Simulation summary

1. cubic AlAs, Ru dopant on an Al site: r2SCAN meta-GGA (remark: this charge state isn't settled) distance from the Ru atom to its nearest neighbour, As (charge -1) 2.41 Å, displacement of the Ru atom from the lattice site (charge -1) 0.01 Å
2. non-crystalline Al2O3 with 7.2 surface OH groups per square nanometer, reaction [C4H12NSi]* + Ru(tmm)(CO)3 → [C4H12NSi]Ru(tmm)(CO)2* + CO (Ru(tmm)(CO)3 = tricarbonyl(trimethylenemethane)ruthenium) at a full inhibitor layer of bis(dimethylamino)dimethylsilane (bound by SiMe2(NMe2)2 + H* → SiC4H12N* + C2H7N; 1.8 per nm²), supercell area of 1.11 nm²: optB88-vdW//r²SCAN+rVV10 (remark: not checked against measurements; an unconfirmed saddle; one patch of a glass that a learned potential made; the slab has a lower form) transition-state energy (relative to the separated reactants) 1.31 eV, activation barrier (from the adsorbed state) 2.03 eV